DFT results

1. Ru5TaSi4 [P4/mmm, #123]: GAM mean density of states in a window of roughly ±0.2 eV centred on E_F 0.366 states/eV per atom, G_H 144.3 GPa, VRH Young's modulus 371.3 GPa, elastic stiffness coefficient c11 520.4 GPa, elastic stiffness coefficient c12 158.3 GPa, elastic stiffness coefficient c13 198.6 GPa